According to rev-vdW-DF2, AlH(CH<sub>2</sub>CHCH<sub>2</sub>) adsorbed on CoAl(110) exposing both Al and Co atoms has a closest Al(ads)–Co(surf) contact of 2.27 Å, a nearest-neighbour distance from adsorbate Al to surface Al of 2.69 Å, a closest C(ads)–Co(surf) contact of 2.12 Å, a closest C(ads)–Al(surf) contact of 2.27 Å, a closest H(ads)–Co(surf) contact of 1.55 Å and a d<sub>max</sub>(C-H) within the adsorbate of 1.18 Å.